First-principles data

| crystal | system | method | remark | result |
|---|---|---|---|---|
| cubic zinc selenide | Cl_Se-H_i complex | hybrid DFT (HSE06) | Cl_Se–H_i(+2) is lower with its parts further apart | E(2+/0) - E_VBM 0.96 eV; E_CBM - E(2+/0) 1.45 eV |
| corundum-type Mg4Nb2O9 | Nb_Mg defect, site 4d at 1/3 2/3 0.31 | hybrid DFT (HSE06) | - | E(3+/2+) - E_VBM 3.18 eV; E_CBM - E(3+/2+) 2.09 eV; E(2+/+) - E_VBM 3.48 eV; E_CBM - E(2+/+) 1.79 eV; E(+/0) - E_VBM 4.19 eV; E_CBM - E(+/0) 1.08 eV |